Simulation summary

Calculations on a surface Co atom (bonded to 9 Co, and to O of the adsorbate; level with the adsorbate-free surface's top heavy atom; one of 3 alike) beside reacted SOCl2 (split into S (on Co), O (on Co) and 2 × Cl (on Co)) on adsorbate-free Co (0001) facet (coverage = 1.19/nm2) with r2SCAN ΔSCF on r2SCAN+rVV10 geometries (remark: its calibration, in a metal, may not carry over; other products may be lower; about the mean of a spin-split line) yield a binding energy of the Co 2p3/2 photoemission line (zero at the Fermi level, calibrated using one measured line) of 778.50 eV.